First-principles data

t-ZrO2 (101) slab in vacuum (P42/nmc, 6 cation layers), orientation indexed to a 3.6 × 3.6 × 5.2 Å cell, each surface covered with 2 H2O, 1 substitutional Sr at Zr sites with 1 vacant O site in each 45 Å² lateral cell, dopants in the middle of the slab | r2SCAN+rVV10 (remark: not checked against measurements; sensitive to the arrangement of H; the k-mesh can miss a band edge) | ionisation energy (face with the higher vacuum level) 6.98 eV | ionisation energy (face with the lower vacuum level) 6.85 eV | electron affinity (face with the higher vacuum level) 2.49 eV | electron affinity (face with the lower vacuum level) 2.36 eV | calculated band gap (counting any surface states) 4.49 eV
t-ZrO2 (101) slab in vacuum (P42/nmc, 6 cation layers), indexed on a 3.6 × 3.6 × 5.2 Å cell, bare, doped with 1 N for O and 1 F for O per 45 Å² cell, dopants in the outermost cation layer | r2SCAN+rVV10 (remark: not checked against measurements; the k-mesh can miss a band edge) | ionisation energy (face near the dopants) 6.85 eV | ionisation energy (far face) 7.09 eV | electron affinity (face near the dopants) 2.69 eV | electron affinity (far face) 2.93 eV | calculated band gap (counting any surface states) 4.16 eV